First-principles data

hybrid DFT (HSE06) predicts that AlGa4NP4 (R3m) (-4.5% biaxial strain in the (0001) plane, other dimensions held) has an average nearest-neighbor distance ⟨dNN⟩ of 2.171 angstrom, a shortest P–neighbor distance in the first coordination shell of 2.244 angstrom and a longest P–neighbour distance in the first coordination sphere of 2.313 angstrom.

DFT (PBEsol) gives ZnPtRuTi (I-4m2, tetragonal) (using the TiCoPtZn cell parameters) an average nearest-neighbor distance ⟨dNN⟩ of 2.589 angstrom and a mean distance between the ruthenium site and the 8 closest atoms of 2.589 angstrom.

hybrid DFT (HSE06) gives Ag2GeSSe2 (Cmc21, orthorhombic) (ε_biax = +2.4% in the (001) plane, all other strains zero) an average nearest-neighbor distance ⟨dNN⟩ of 2.435 angstrom, a shortest Ag–neighbor distance in the first coordination shell of 2.669 angstrom and a longest Ag–neighbour distance in the first coordination sphere of 2.801 angstrom.

DFT (r2SCAN) predicts that Cu4PtCo3 (P2/m, monoclinic) (ε_biax = +1.6% in the (001) plane, all other strains zero) has an average nearest-neighbor distance ⟨dNN⟩ of 2.511 angstrom, a shortest Pt–neighbor distance in the first coordination shell of 2.598 angstrom and a longest Pt–neighbour distance in the first coordination sphere of 2.684 angstrom.